baddeleyite-type hafnia, defect pair of lanthanum replacing hafnium and tungsten replacing hafnium, charge +2, spin 1/2, about C1 symmetry, nucleus: Hf with 7 O at 2.01 to 2.24 Å, 2.22 Å from the atom with the most spin
functional: r²SCAN on HSE06 geometries
net unpaired spin inside the atomic Voronoi polyhedron: -0.005 electrons